DFT results

Li2SrGeS4 (I-42m), at 300 K by r2SCAN => cubic-to-harmonic force ratio in percent at classical thermal displacements 17, 100 × τ$_{4ph}$⁻¹/τ$_{total}$⁻¹ for heat-carrying modes 7, percentage of κ$_{lat}$ carried by phonon coherences 5